Computed values

Within DFT-r2SCAN, the (001) CrCoP surface (Pnma) (top layer Cr, then P) is found to have a work function of 4.2 eV. Within DFT-r2SCAN, the (0001) YAl3C3 surface (P63/mmc) (top layer half a plane of Y, then C) is found to have a work function of 2.3 eV.